DFT results

C8H19AlCl2N2 (P2_1) was studied in r2SCAN+D3(BJ) (remark: doubtful: the cell isn't fully relaxed), where its harmonic average of the effective mass of holes over crystal directions equals 6.167 mₑ.
HNSr2 (Fd-3m) (at the lattice parameters of Sr2NF) was studied in r2SCAN+D3(BJ), where its harmonic average of the effective mass of holes over crystal directions equals 4.554 mₑ.
Within GGA-PBEsol, ferroelectric orthorhombic O2Zr (under biaxial strain of +1.5% in the (010) plane) is found to have a harmonic average of the effective mass of holes over crystal directions of 2.144 mₑ, an E(ε) − E(0) of 5.464 meV/atom and an average in-plane stress (σ_xx + σ_yy)/2 (tensile > 0) of 5.363 GPa.
MgPb2Te6Zn3 (P3m1) was studied in GGA-PBEsol, where its harmonic average of the effective mass of holes over crystal directions equals 0.435 mₑ.
Within r²SCAN, BaS4Se2Ta2 (Cm) (at 0.5 GPa) is found to have a harmonic average of the effective mass of holes over crystal directions of 0.532 mₑ.
Within TASK, CaPb2Te3 (Immm) is found to have a harmonic average of the effective mass of holes over crystal directions of 0.202 mₑ.
CO (Pnma) (at 0.5 GPa) was studied in DFT-LDA (remark: doubtful), where its harmonic average of the effective mass of holes over crystal directions equals 4.508 mₑ.
B3LiS5 (P1) was studied in BLYP+D3(BJ), where its harmonic average of the effective mass of holes over crystal directions equals 1.758 mₑ.
Within r²SCAN, ordered PbS0.5Se0.5 (P3m1) is found to have a harmonic average of the effective mass of holes over crystal directions of 0.321 mₑ.
ClLaNiO6 (P312) was studied in HISS (remark: not the ground state; doubtful), where its harmonic average of the effective mass of holes over crystal directions equals 5.127 mₑ.
Within EV93, InGa3Al4N8 (P3m1) (+2.25% uniaxial strain along [0001], other dimensions held) is found to have a harmonic average of the effective mass of holes over crystal directions of 0.811 mₑ.
Ga2Se4Te (I4/m) (+2% strain applied along the [001] axis) was studied in r²SCAN, where its harmonic average of the effective mass of holes over crystal directions equals 1.170 mₑ, its E(ε) − E(0) equals 2.490 meV/atom and its uniaxial stress σ (positive in tension) equals 1.566 GPa.
Within GGA-PBEsol, BCd2F2KO3 (R32) is found to have a harmonic average of the effective mass of holes over crystal directions of 2.183 mₑ.
LuO3Y (Pnma) was studied in r²SCAN, where its harmonic average of the effective mass of holes over crystal directions equals 1.010 mₑ.
GaAlSe3 (Cmc21) (+2% uniaxial strain along [001], other dimensions held) was studied in BEEF-vdW (remark: doubtful: it relaxed to a cell whose proportions differ from the given one's by over 8%), where its harmonic average of the effective mass of holes over crystal directions equals 0.728 mₑ, its E(ε) − E(0) equals 1.845 meV/atom and its uniaxial stress σ (positive in tension) equals 1.542 GPa.
Within GGA-PBEsol, CuMgRbTe2 (I-4m2) (+1% strain applied along the [110] axis) (remark: doubtful) is found to have a harmonic average of the effective mass of holes over crystal directions of 0.482 mₑ.
Within LMBJ, PbGe2Cl6 (C2/m) (-1% uniaxial strain along [100]) is found to have a harmonic average of the effective mass of holes over crystal directions of 3.485 mₑ.
Within r2SCAN+rVV10, Ba2CuFO2 (R-3m) (remark: doubtful) is found to have a harmonic average of the effective mass of holes over crystal directions of 5.349 mₑ.
Au2S3SeSiZn (Cm) was studied in GGA-PBEsol (remark: doubtful: it relaxed to a cell whose proportions differ from the given one's by over 8%), where its harmonic average of the effective mass of holes over crystal directions equals 0.492 mₑ, its modulus of rigidity (Hill average) equals 15.87 GPa, its modulus of elasticity (Hill average) equals 42.05 GPa, its median energy of optical excitations equals 4.213 eV and its Poisson's ratio ν_H in the Hill approximation equals 0.325.
Within N12-SX, C2ClNO (P-1) (at 0.5 GPa) (remark: doubtful) is found to have a harmonic average of the effective mass of holes over crystal directions of 5.207 mₑ.
Within GGA-PBEsol, AgCl2F4FrSn (C2) (under biaxial strain of +0.8% in the (001) plane) (remark: doubtful) is found to have a harmonic average of the effective mass of holes over crystal directions of 5.818 mₑ.
Within rSCAN, Kr (Fm-3m) (at 6 GPa) (remark: doubtful) is found to have a harmonic average of the effective mass of holes over crystal directions of 1.069 mₑ.
N2Se2Sr5 (C2/m) (at 4 GPa) was studied in GGA-PBEsol, where its harmonic average of the effective mass of holes over crystal directions equals 1.016 mₑ.
BiHgNaSr (F-43m) (under biaxial strain of -1.5% in the (001) plane) was studied in mTASK, where its harmonic average of the effective mass of holes over crystal directions equals 0.250 mₑ.
Within HSE06+D3(BJ), C3H6N8 (P-1) (at 3 GPa) (remark: doubtful) is found to have a harmonic average of the effective mass of holes over crystal directions of 2.764 mₑ.
Within GGA-PBEsol, AlBe2GaP6Si2 (P1) is found to have a harmonic average of the effective mass of holes over crystal directions of 0.401 mₑ.
Within WC, BiCs4Li2P (Amm2) (remark: doubtful) is found to have a harmonic average of the effective mass of holes over crystal directions of 1.368 mₑ.
orthorhombic GeN2Zn (Pna2_1) was studied in GGA-PBEsol, where its harmonic average of the effective mass of holes over crystal directions equals 0.496 mₑ.
Cl5LiSn2 (P1) was studied in r²SCAN (remark: doubtful), where its harmonic average of the effective mass of holes over crystal directions equals 1.092 mₑ.
Within GGA-PBEsol, GaAl6BN8 (P3m1) (on the lattice of InAl6BN8) is found to have a harmonic average of the effective mass of holes over crystal directions of 0.718 mₑ.
Ga2N4ScY (I-4m2) was studied in mBJ, where its harmonic average of the effective mass of holes over crystal directions equals 0.619 mₑ and its median energy of optical excitations equals 6.468 eV.
CsNa2P (Fm-3m) was studied in PBEsol+D3, where its harmonic average of the effective mass of holes over crystal directions equals 0.288 mₑ, its c11 equals 45.33 GPa, its c12 equals 10.71 GPa and its c44 equals -2.54 GPa.